With r2SCAN+rVV10, we obtain for hexagonal K2Ga3Se4 in P-6m2 a static dielectric constant ε0 of 9.